Ti3VO8 (space group Cm)
functional: DFT-PBEsol
remark: without LO-TO splitting
maximum zone-center phonon frequency (no LO-TO splitting): 825 cm⁻¹

ordered Ge₀.₇Si₀.₃ (space group R3m)
functional: Tersoff (force field)
remark: without LO-TO splitting
maximum zone-center phonon frequency (no LO-TO splitting): 499 cm⁻¹

ordered Hf₀.₅Zr₀.₅O₂ (space group P4̄m2)
functional: AM05
calculated Eg: 4.21 eV

RbF (space group Fm3̄m), lattice fixed to that of CsF
functional: DFT-PBE
compression modulus: 9 GPa
experiment: unstrained RbF (rocksalt, Fm-3m): bulk modulus = 26.2 GPa (293 K)

Ge₃SO₆ (space group Cmcm), 1 GPa
functional: rev-vdW-DF2
average volume per atom: 14.5 Å^3/atom

Mn₂PI (space group R3̄m)
functional: DFT (r2SCAN)
remark: not the ground state
near-Fermi-level density of states (DOS, window half-width ≈ 0.2 eV): 0.521 states/eV per atom
average Fermi velocity: 3.332 10⁵ m/s
spin polarisation near the Fermi level: 31.95 %
maximum local spin moment: 3.139 μ_B

ordered GeS₁.₅Se₀.₅, 2D sheet
functional: r2SCAN+rVV10
remark: doubtful
valence band maximum below the vacuum level: 6.18 eV

InGa₅P₃As₃ (space group Pm), -3% strain applied along the [100] axis
functional: DFT-PBEsol
directionally averaged hole effective mass (harmonic mean): 0.144 mₑ
ΔE vs. the undeformed cell: 7.328 meV per atom
uniaxial stress σ (positive in tension): -3.438 GPa

SnZnO₂ (space group P4mm)
functional: r2SCAN+rVV10
a-axis length: 3.820 Å
D_calc: 5.382 g/cm³
nearest-neighbor distance averaged over all atoms: 2.044 Å

NbWV₂O₈ (space group Cmm2)
functional: DFT-PBEsol
near-Fermi-level density of states (DOS, window half-width ≈ 0.4 eV): 0.432 states/eV per atom
spin polarisation near the Fermi level: 10.36 %
maximum local spin moment: 1.418 μ_B

Mg₂LaTe₃F (space group P6̄m2)
functional: DFT (r2SCAN)
electron band mass: 0.45 mₑ

ordered Bi₂S₁.₅Te₁.₅, 2D sheet, +3% in-plane uniaxial strain perpendicular to the shortest lattice vector, other dimensions fixed
functional: DFT-PBEsol
remark: doubtful
valence band maximum below the vacuum level: 5.38 eV